Simulation summary

C2H8I3N (Pccn) | r²SCAN+rVV10 | minimum hydrogen–nitrogen bond distance d_min 1.03 angstrom | minimum carbon–hydrogen bond distance d_min 1.09 angstrom | minimum hydrogen–iodine bond distance d_min 2.90 angstrom | I–I nearest-neighbor distance 2.93 angstrom
BaLa2Co3O9 (P-3) | r²SCAN+U | minimum cobalt–oxygen bond distance d_min 1.93 angstrom | minimum lanthanum–oxygen bond distance d_min 2.56 angstrom | minimum barium–oxygen bond distance d_min 2.74 angstrom
Ag2Cl6NaPu (No. 148) | r²SCAN+U | minimum silver–chlorine bond distance d_min 2.66 angstrom | minimum plutonium–chlorine bond distance d_min 2.74 angstrom | minimum sodium–chlorine bond distance d_min 2.79 angstrom
Ba2O7P2 (No. 38) | r2SCAN | minimum phosphorus–oxygen bond distance d_min 1.51 angstrom | minimum barium–oxygen bond distance d_min 2.69 angstrom
BrF2KPd (No. 63) | r2SCAN | minimum palladium–fluorine bond distance d_min 1.99 angstrom | minimum potassium–fluorine bond distance d_min 2.65 angstrom | minimum palladium–bromine bond distance d_min 2.70 angstrom
DyEr2In3Te6 (No. 12) | r²SCAN+rVV10 | minimum erbium–tellurium bond distance d_min 3.05 angstrom | minimum dysprosium–tellurium bond distance d_min 3.07 angstrom | minimum indium–tellurium bond distance d_min 3.36 angstrom
As2NaNbO7 (No. 1) | r2SCAN | minimum arsenic–oxygen bond distance d_min 1.66 angstrom | minimum niobium–oxygen bond distance d_min 1.73 angstrom | minimum sodium–oxygen bond distance d_min 2.34 angstrom
B2Fe3Zn (No. 12) | r2SCAN | B–B nearest-neighbor distance 1.78 angstrom | minimum iron–boron bond distance d_min 2.05 angstrom | minimum zinc–boron bond distance d_min 2.40 angstrom
Ni3Pt13 (Amm2) | r2SCAN | minimum nickel–platinum bond distance d_min 2.68 angstrom | Pt–Pt nearest-neighbor distance 2.68 angstrom
SrNiGa2 (Cmcm) | r2SCAN | minimum nickel–gallium bond distance d_min 2.45 angstrom | minimum strontium–nickel bond distance d_min 3.03 angstrom
CsFeScS3 (Cmcm) | r2SCAN | minimum iron–sulfur bond distance d_min 2.29 angstrom | minimum scandium–sulfur bond distance d_min 2.62 angstrom | minimum cesium–sulfur bond distance d_min 3.51 angstrom
C12H15ClN2O2S (No. 2) | r²SCAN+rVV10 | minimum carbon–sulfur bond distance d_min 1.76 angstrom
PaS2 (No. 189) | r2SCAN | minimum protactinium–sulfur bond distance d_min 2.77 angstrom
La2O5Pd2 (No. 84) | r2SCAN | minimum palladium–oxygen bond distance d_min 2.03 angstrom | minimum lanthanum–oxygen bond distance d_min 2.37 angstrom
BiPd9Pt2 (No. 123) | r2SCAN | minimum palladium–platinum bond distance d_min 2.73 angstrom | Pd–Pd nearest-neighbor distance 2.76 angstrom | minimum palladium–bismuth bond distance d_min 2.83 angstrom
TaNb2 (Cmmm) | r2SCAN | Nb–Nb nearest-neighbor distance 2.83 angstrom | minimum tantalum–niobium bond distance d_min 2.85 angstrom
Fe4MnSi3 (No. 38) | r2SCAN | Fe–Fe nearest-neighbor distance 2.32 angstrom | minimum iron–silicon bond distance d_min 2.32 angstrom | minimum manganese–silicon bond distance d_min 2.40 angstrom
PtSiSn (No. 166) | r2SCAN | minimum platinum–silicon bond distance d_min 2.42 angstrom | minimum platinum–tin bond distance d_min 2.80 angstrom
Ba2MgBi3 (Pnma) | r²SCAN+rVV10 | minimum magnesium–bismuth bond distance d_min 2.97 angstrom | Bi–Bi nearest-neighbor distance 2.99 angstrom | minimum barium–bismuth bond distance d_min 3.55 angstrom
Ge2In3NiSr3 (No. 189) | r2SCAN | minimum nickel–indium bond distance d_min 2.89 angstrom | minimum indium–germanium bond distance d_min 2.95 angstrom | minimum strontium–nickel bond distance d_min 3.11 angstrom
Au2SnSr8 (No. 12) | r2SCAN | minimum strontium–gold bond distance d_min 3.20 angstrom | minimum strontium–tin bond distance d_min 3.53 angstrom
CoGeRuSc (No. 216) | r2SCAN | minimum cobalt–germanium bond distance d_min 2.61 angstrom | minimum scandium–cobalt bond distance d_min 2.61 angstrom | minimum scandium–ruthenium bond distance d_min 2.61 angstrom
HRb (No. 221) | r2SCAN | minimum rubidium–hydrogen bond distance d_min 3.09 angstrom
Pb2ZnNpO8 (Cmmm) | r2SCAN | minimum neptunium–oxygen bond distance d_min 2.02 angstrom | minimum zinc–oxygen bond distance d_min 2.07 angstrom | minimum lead–oxygen bond distance d_min 2.13 angstrom